Simulation summary

- wurtzite aluminum nitride (P63mc), O_N-O_N, charge -1, spin 1/2, about C1 symmetry, nucleus: Al with 1 O at 1.91 Å and 3 N at 1.93 to 1.98 Å, with the most spin: DD-PBE0 on HSE06 geometries (remark: this charge is never the stable one; the isotropic part lacks core polarization) isotropic component of the aluminum-27 hyperfine interaction 208 MHz, axial part b of the aluminum-27 hyperfine interaction (A∥ = A_iso + 2b) 15.1 MHz